Simulation summary

crystal, case, theory, remark, IR intensity per cell with the field normal to the surface [km/mol]
amorphous SiO2 with a surface OH density of 4.1 nm⁻², "band of the C-C stretch of CH3 bonded to C (mixed with the N-C stretch of CH2 bonded to C and N; the lower in wavenumber of 2 such; one mode per cell) at the reacting site after the step O-H* + (O)2Hf(NEtMe)2* → (O)3Hf(NEtMe)* + HNEtMe (earlier: Hf(NEtMe)4 binds at O-H and loses NEtMe as HNEtMe, then the grafted group loses NEtMe as HNEtMe to another O-H), 1.5 nm² cell", r²SCAN+rVV10, "not checked against measurements; one small patch, and a learned potential made the glass; the product may have lower forms", 35